DFT-r2SCAN run on V5Te8 [C2/m, no. 12], (010) surface plane finished: surface formation energy = 0.50 J/m^2
r²SCAN+rVV10 run on Sr3ScRhO6 [R-3c, no. 167] finished: net spin moment = 0.00 μB/atom
DFT-r2SCAN run on Zr10Sn3Sb3 [P-62m, no. 189] finished: shear modulus = 32 GPa, modulus of elasticity in tension = 87 GPa
Meep, on r²SCAN with the gap of HSE06 run on TiS2 [P-3m1] finished: wire-grid extinction ratio (ER) at λ = 365 nm = 10.0 dB, wire grid polarizer transmission (365 nm) = 71 %
r²SCAN+rVV10 run on CaSc2S4 [Pnma, no. 62], (101) surface plane finished: surface formation energy = 0.94 J/m^2
DFT-r2SCAN run on Sr3Pt4Cd7 [C2/m, no. 12], (20-1) surface plane finished: surface formation energy = 0.82 J/m^2
DFT-r2SCAN run on Y4Ni2GaGe4 [C2/m, no. 12] finished: volume = 19.3 Å3/atom
DFT-HSE06 run on CsCdP [P4/nmm, no. 129] finished: theoretical minimum vertical gap between the valence and conduction bands = 1.16 eV, theoretical electronic band gap Eg with SOC included = 1.09 eV, crystal density = 5.03 g/cm^3, decomposition energy (negative if stable) = -54 meV atom⁻¹
r²SCAN+rVV10 run on Rb2PtS2 [Immm, no. 71] finished: electron Fröhlich coupling constant α = 2.30, binding energy of the large electron polaron = 43.62 meV, effective mass of the large electron polaron = 1.307 m0, Fröhlich polaron coupling constant αh of valence-band holes = 2.80, binding energy of the large hole polaron = 54.0 meV, large-polaron mass m_pol (holes) = 2.580 m0
DFT-r2SCAN run on MgRhP [P213] finished: theoretical electronic band gap = 0.00 eV
Boltzmann equation in r²SCAN+rVV10 run on ilmenite NaBiO3 [R-3] finished: proportion of κL due to wave-like phonon tunnelling at 300 K (Boltzmann equation, r2SCAN) = 3.64 %, κph anisotropy ratio (max/min, 300 K, r2SCAN-BTE) = 2.51, κ_lat along the lowest-conductivity axis (T = 300 K, BTE, r²SCAN) = 2.78 W/m-K, r2SCAN BTE mode-averaged phonon linewidth normalized by frequency at 300 K = 2.04 %, BTE-calculated mean phonon thermal conductivity κph at 300 K using the r²SCAN functional = 5.58 W/m-K
DFT-PBEsol run on Ba5Au4 [Cmce, no. 64] finished: shear modulus = 7 GPa, modulus of elasticity in tension = 19 GPa
HSEsol run on Ga2Te3 [Cc, no. 9] finished: volume = 30.7 Å3/atom
DFT-r2SCAN run on TiSn2O4 [P4_2/mbc, no. 135] finished: a-axis lattice thermal conductivity at 300 K (r2SCAN, phonon BTE) = 2.13 W/m-K, κph(300 K) parallel to b from the Peierls–Boltzmann equation at the r²SCAN level = 2.13 W/m-K, κL along c at 300 K (r2SCAN-BTE) = 5.69 W/m-K, phonon mean free path at 50% cumulative lattice thermal conductivity at 300 K (BTE, r2SCAN) = 24.1 nm, average LTC at 300 K excluding isotope scattering, from r2SCAN Boltzmann transport calculations = 3.35 W/m-K, four-phonon scattering fraction for heat-carrying modes at 300 K from the Boltzmann transport equation with r2SCAN = 13.5 %
DFT-r2SCAN run on Be2SnSiSb4 [I-4, no. 82], (123) surface plane (remark: may be polar) finished: surface formation energy = 0.78 J/m^2
r²SCAN, for the best-conducting or the mean polarisation run on W7Mo [Im-3m, no. 229] (remark: above a zero of ε1 at 1.46 eV that is too damped to count) finished: first plasmon energy Ep (best-conducting or mean polarisation) = 15.72 eV
DFT-r2SCAN run on Sr5Ta4O15 [P-3m1, no. 164] finished: heat of formation = -3.31 eV atom⁻¹
DFT-r2SCAN run on Ag5Zn4 [I4/mmm], (110) surface finished: surface formation energy = 1.03 J/m^2
DFT-HSE06 run on BaBe2P2 [I4/mmm] finished: theoretical minimum vertical gap between the valence and conduction bands = 0.92 eV, theoretical electronic band gap Eg with SOC included = 0.78 eV
r²SCAN+DMFT at 600 K with a fixed double counting and no 4f levels on trivalent Ce run on CeCo9Ge4 [I4/mcm, no. 140] finished: DMFT absorption coefficient at 5000 nm = 29.8 per μm, paramagnetic gap from the DMFT optics calculation = 0.0 eV, optical spectral weight ratio SW_DMFT/SW_band (0.5 eV cutoff) = 90 %, 5000 nm optical reflectivity within DMFT = 85 %, solar-weighted absorptance of a smooth, flat surface from dynamical mean-field theory = 41.1 %
DFT-r2SCAN run on Nb8InC4 [C2/m] finished: net spin moment = 0.00 μB/atom
Meep, on r²SCAN+U with the gap of HSE06 run on V2SiO5 [Fddd, no. 70] finished: wire-grid extinction ratio (ER) at λ = 193 nm = 13.3 dB, wire grid polarizer transmission (193 nm) = 47 %
r²SCAN+U run on Nb4VO12 [P1, no. 1] finished: lowest zone-center optical phonon frequency = 70 cm^-1
DFT-r2SCAN run on Hf2AlN MAX phase [P6_3/mmc, no. 194] finished: shear modulus = 120 GPa, modulus of elasticity in tension = 290 GPa